KRb3Br2Cl2F4 in Amm2 by PBEsol -> mean electron effective mass 1.19 m_e
Cs2ZrBr6 in P-3m1 by rMGGAC (remark: doubtful) -> mean electron effective mass 2.46 m_e
Mg3BaO4 in Cmmm, no. 65 by PBEsol+D3(BJ) -> mean electron effective mass 0.28 m_e
AuLaOS in Cmme, no. 67 by AM05 -> mean electron effective mass 0.32 m_e